First-principles data

r2SCAN meta-GGA run on Ru2CuZn9 (P4/mmm) finished: bulk elastic modulus = 138 GPa
LAK run on lithium iodide (Fm-3m) finished: bulk elastic modulus = 20 GPa; vs experimental value: bulk modulus 17.26 GPa (298 K, isothermal)
DFT (PBE) run on cubic Laves phase MgCu2 finished: bulk elastic modulus = 93 GPa; vs experimental value: bulk modulus 88 GPa (single crystal, 300 K, adiabatic, from single-crystal elastic constants)
BEEF-vdW, Reuss's bound, as under hydrostatic pressure run on alpha-germanium(II) telluride (R3m) finished: bulk elastic modulus = 21 GPa; vs experimental value: bulk modulus 49.9 GPa
MS2 run on AuIn2 (Fm-3m) finished: bulk elastic modulus = 77 GPa